Simulation summary

compound & symmetry & case & method & remark & result \\
\hline
orthorhombic (Pca2_1) Hf0.5Zr0.5O2(111) ferroelectric capacitor with Ru(0001) electrodes at zero bias & - & 6 cation planes thick, ordered alloy, hcp Ru strained to fit the film, abrupt single-domain model, polarization counted from cubic fluorite, with Mg in place of all the outermost cations and 1 O removed for each outermost cation at its top interface, polarized away from the top interface & r2SCAN+rVV10 & not checked against measurements & P⊥ (E = 0, mid-film structure, vs. cubic fluorite) 22.8 μC/cm2; displacement field D in the middle of the film 19.8 μC/cm2; mid-film strain along the film normal, referenced to bulk with identical in-plane lattice constants 0.2 %; average out-of-plane polar off-centering of cations relative to anions in the bulk 0.17 Å \\
Ge on Cu's site in amorphous Cu50Zr50 & - & mean over sites & PBEsol on r2SCAN geometries & the same calculation in r2SCAN missed its lab check; a learned potential made the glass; some hops end in hardly any well; only 2 sites gave a value; sites were chosen for an easy hop of the host's atom & vacancy-mechanism activation energy referenced to Cu self-diffusion, ΔEm − Eb with Eb positive for attraction -0.17 eV \\
diamond cubic Si & Fd-3m & Ga on Si's site next to interstitial Mn, charge 0, spin 2, about Cs symmetry, nucleus: Si with 3 Si at 2.35 to 2.39 Å, 1 Ga at 2.47 Å and 1 Mn at 2.70 Å, 2.7 Å from the atom with the most spin, mean of 2 alike & HSE06 & the isotropic part lacks core polarization & Si-29 contact hyperfine constant -6.37 MHz; anisotropic part b of the silicon-29 hyperfine interaction (where A∥ = a + 2b) -1.82 MHz \\
beta-Si3N4 & P63/m & Al on Si's site next to Si on N's site, on the N site with 3 Si neighbours at a mean 1.74 Å, net spin 1 μB at charge -1 and 0 μB at charge -2 & r2SCAN & one charge is never the lowest (negative U); the pair isn't bound at some charges; this method missed its lab check & charge-state transition level (2-/-) referenced to the VBM 2.87 eV; charge-state transition level (2-/-) under the CBM 2.12 eV \\
non-crystalline HfO2 carrying 6.7 fluorine atoms per nm² of surface & - & O atom (bonded to H and C, and to Hf of the surface; donating an H bond to F) of intact adsorbed MeOH, θ = 0.84 nm⁻² & r2SCAN ΔSCF on r2SCAN+rVV10 geometries & not checked against measurements; one small patch, and a learned potential made the glass; the surface is metastable, as it has a lower form; a bond of the surface opens & O 1s CLS (ref. O bonded to H and C in MeOH gas) 0.44 eV; initial-state part of the O 1s shift (relative to O bonded to H and C in gaseous MeOH) 2.24 eV; final-state (screening) part of the O 1s shift (relative to O bonded to H and C in gaseous MeOH) -1.80 eV \\
α-quartz SiO2(10-10) with 7.6 vicinal silanols per nm² & - & etch step (*O)SiF3 + HF(g) → *OH + SiF4(g) (HF breaking the last Si-O back bond; once the site has reacted with 2 HF), 1.31 nm² cell & r2SCAN+rVV10 & - & vacuum-referenced highest occupied eigenvalue of the slab prior to the step -8.33 eV; vacuum-aligned LUMO level of the starting slab -2.16 eV; slab HOMO energy vs. vacuum after reaction, with any gas-phase product removed -8.50 eV; bottom of the slab's unoccupied states relative to vacuum at the end of the step, with any evolved gas removed -2.14 eV \\
cubic indium phosphide InP & F-43m, #216 & P knock-on, coordination 4 In, 144-atom box, 0 K, recoil angle ≈3° to [-1-1-1] and 3° to a PKA-to-neighbor bond vector, impact parameter b = 0.1 Å for In 2.5 Å ahead & r2SCAN molecular dynamics & not checked against measurements; may be off, as a trajectory didn't conserve energy well; from the kinematics of one head-on collision with a free atom & threshold Xe ion energy for any lasting displacement damage 26.5 eV; electron beam energy threshold for any lasting displacement damage 194 keV \\
the second transition state in the aqueous cleavage of the Sn-O bond of SnF3-OSi(OH)3 (a cluster model of a silicate of Sn) by F⁻ & - & 3 further explicit waters, etchant at 1 mol/L, a path on which the metal first binds the new group; at this point: H transfer & B3LYP-D4/C-PCM & - & distance between the central Sn and the leaving O 2.133 Å; modulus of the imaginary frequency ωi 474 cm^-1 \\
zinc-blende GaAs & - & C-on-As substitution complexed with antisite As on the Ga sublattice (C_{As}–As_{Ga}), in the q = +1 charge state & r2SCAN & such values missed their lab check; one k-point can split like atoms by about 0.3 eV & initial-state As 3d BE shift vs. pristine bulk (one atom, 1.0 Å from defect center) 2.45 eV; initial-state As 3d core-level binding-energy shift relative to the perfect crystal, averaged over 3 atoms 3.1 Å from the defect center 0.93 eV; initial-state As 3d core-level binding-energy shift relative to the perfect crystal, averaged over 6 atoms 4.1 Å from the defect center 0.15 eV; initial-state As 3d core-level binding-energy shift relative to the perfect crystal, averaged over 2 atoms 4.8 Å from the defect center 0.12 eV \\
initially clean ZrN(100) after adsorption of 9.5 F atoms per nm² & - & reaction HF(g) → F(surface) + 1/2 H2(g), cell area 0.84 nm² & rev-vdW-DF2//r2SCAN+rVV10 & not checked against measurements; a rebuilt layer, which a real surface needn't reach & integral reaction energy at this coverage, averaged from zero coverage -1.89 eV \\
m-ZrO2 & - & C-on-O substitution complexed with an Al-on-Zr substitution (C_{O}–Al_{Zr}), S = 1/2 center of charge 0 and roughly C1 symmetry, on the O site coordinated by 3 Zr at 2.09 Å on average & r2SCAN on HSE06 geometries & this charge is never the stable one & spin population summed over all Al atoms 0.00 electrons; spin population summed over all C atoms 0.72 electrons; spin population summed over all O atoms 0.22 electrons; spin population summed over all Zr atoms 0.06 electrons \\
lanthanum interstitial in amorphous Ti35Al15N50 & - & initially placed in the largest voids and relaxed, averaged over sites & r2SCAN & a learned potential made the glass & Bader charge of La at the transition state of the easiest hop 1.64 e; Bader volume of La at the saddle point of the lowest-barrier hop 19.3 Å^3; magnetic moment of La at the saddle point of the jump with the lowest migration barrier 0 μ_B; d_min(La–X), X = any atom, at the lowest-energy-barrier saddle point 2.35 Å \\
SiH adsorbed on the Si-terminated Mo3Si(110) surface pre-covered by 17.7 F nm⁻² & - & A = 1.35 nm² & RPBE//rev-vdW-DF2 & the same calculation in rev-vdW-DF2 missed its lab check on clean surfaces; the surface itself rearranges; the layer rearranges into a higher form than its reference, and a lower one may exist; an adsorbed state may be short-lived & formation energy relative to SiH4(g) and H2(g) 1.94 eV; E_ads − E_ads(clean surface), positive if weaker 2.32 eV \\
amorphous indium-zinc oxide (1:3 In:Zn) & - & In atom (bonded to 5 O at 2.09 to 2.15 Å), quenched structure 7, no defects & LAK on r2SCAN geometries & such values missed their lab check, which had only other elements; a learned potential made the glass & C_Q (e²qQ/h) of ¹¹⁵In 189 MHz \\
amorphous indium-gallium oxide (1:2 In:Ga) & - & In atom (bonded to 6 O; to 5 O without the defect; 2.01 Å from the defect) at an O vacancy with two H 3.5 and 4.1 Å away (charge 0; as two H on metals; the missing O was bonded to 1 In and 2 Ga; the metals nearest to the vacant site are Ga at 2.0 Å, In at 2.0 Å, Ga at 2.3 Å, In at 3.0 Å and In at 3.5 Å) & r2SCAN & such values missed their lab check, which had only other elements; a learned potential made the glass & C_Q (e²qQ/h) of ¹¹⁵In -259 MHz; electric-field-gradient (EFG) asymmetry η 0.43 \\
clean Cu(111) & - & surface Cu atom (bonded to H and 9 Cu, and to Si of the adsorbate; 0.1 Å above the adsorbate-free surface's top heavy atom) beside the adsorbed product of the step SiH3* → SiH2* + H* (earlier: SiH4 dissociates at its bond to H), θ = 1.14 nm⁻² & r2SCAN ΔSCF on r2SCAN+rVV10 geometries & its lab check passed, but had no case like this; the product may have lower forms & binding energy of the Cu 2p3/2 photoemission line (zero at the Fermi level, calibrated using one measured line) 933.02 eV; EB(Cu 2p3/2) − EB(substrate Cu 2p3/2) 0.22 eV; Cu 2p3/2 initial-state shift vs. the substrate line 0.27 eV; final-state component of the Cu 2p3/2 CLS (referenced to the substrate line) -0.05 eV \\
amorphous indium-zinc oxide (1:5 In:Zn) & - & O atom (neighbours Zn at 2.00 Å (which has 4 O), Zn at 2.00 Å (3 O), Zn at 2.14 Å (4 O), In at 2.22 Å (6 O); 3.25 Å from the defect) at an O vacancy (charge 0; the missing O was bonded to 4 Zn; nearest metals Zn at 1.6 Å, Zn at 1.8 Å, Zn at 1.8 Å, Zn at 2.2 Å and Zn at 2.7 Å) & LAK ΔSCF on r2SCAN geometries & not checked against measurements; a learned potential made the glass; it may ionize in a larger cell & ΔBE(O 1s) relative to the O mean in the defect-free film -0.26 eV \\
Zr at the Σ13 (431)[-111] STGB in bcc Mo & - & Mo substitutional site, 2.9 Å off the boundary plane, 1 solute/1.01 nm² & r2SCAN & this method missed its lab check & segregation energy ΔE_seg from a bulk Mo substitutional site (negative if bound) 0.13 eV \\
3C-SiC & F-43m, #216 & Au-on-Si substitution (Au_{Si}), 3C polytype, charge -1, spin 1, about C3v symmetry, nucleus: Si with 4 C at 1.85 to 1.90 Å, 3.09 Å from the atom with the most spin, mean of 6 alike & HSE06 & the ground state is unsure; the isotropic part lacks core polarization & ²⁹Si principal hyperfine coupling constant (smallest in magnitude) 5.30 MHz; intermediate-magnitude principal value of the ²⁹Si hyperfine tensor 6.08 MHz; largest-magnitude principal value of the ²⁹Si hyperfine tensor 6.35 MHz \\
the reaction CHCCHC* → CCHC* + CH* on Ir(111) precovered with 5.8 O per nm² & - & 1.03 nm² cell & optB88-vdW//rev-vdW-DF2 & the same calculation in rev-vdW-DF2 missed its lab check on clean surfaces' barriers; the barrier may be too high, as the path starts above the reactants' lowest state; the layer rearranges into a higher form than its reference, and a lower one may exist; the clean surface's value is doubtful & ETS(covered) − ETS(clean), both relative to the gas phase 1.44 eV \\
reaction Ru(cyclo[C(CH(CH3)2)CHCHC(CH2)CHCH])(tmm)* → Ru(tmm)* + cyclo[C(CH(CH3)2)CHCHC(CH2)CHCH]* on Ru(0001) & - & tmm: trimethylenemethane & harmonic transition-state theory on rev-vdW-DF2 & this method missed its lab check on barriers; an adsorbate's ring lies on the surface, and has nearly left its metal; close to its periodic image, so may depend on the cell's size; the barrier may be too low, as DFT didn't follow the whole path & log₁₀ of the forward rate constant kf (s⁻¹) at 200 °C 4.3; log₁₀ of the forward rate constant kf (s⁻¹) at 300 °C 5.7; log₁₀ of the forward rate constant kf (s⁻¹) at 400 °C 6.6 \\
tetragonal NbAl3 intermetallic & I4/mmm, #139 & He_{i} diffusion & r2SCAN & not checked against measurements; one hop wasn't confirmed by a DFT saddle, so a barrier may be higher & classical energy barrier to three-dimensional migration (no ZPE) 1.32 eV; ZPE-corrected migration barrier for 3D diffusion 1.31 eV \\
SiO2 on polar-face GaN & - & O atom (bonded to 1 H at 0.97 Å, 1 Si at 1.69 Å and 1 Ga at 1.95 Å; bonded to the added H; 2.9 Å into the amorphous SiO2 from the interface at the N face (000-1) of GaN) at interstitial H (charge +1; 3.4 Å into the amorphous SiO2 from the interface at the N face (000-1) of GaN) in a stack & PBEsol ΔSCF on HSE06 geometries & atoms' shifts narrowly missed their lab check; one small model of the interface & EB(O 1s, with defect) − EB(O 1s, same atom without defect) 3.63 eV; O 1s binding-energy shift excluding final-state screening, vs. the same atom with no defect 3.13 eV; core-hole screening contribution to the O 1s shift with respect to the same atom in the absence of the defect 0.50 eV \\
bare bixbyite Y2O3(111) & - & surface Y atom (bonded to 5 O, and to F of the adsorbate; 1.2 Å below the adsorbate-free surface's top heavy atom) beside reacted hexafluoroacetylacetone (enol) (split into C5HF6O2 (on Y) and H (on O)), coverage 0.52 per nm² & r2SCAN on r2SCAN+rVV10 geometries & other products may be lower & Y Bader charge (ground state) 2.18 e; net Bader charge of the core-ionized yttrium atom, core-hole charge included 2.49 e \\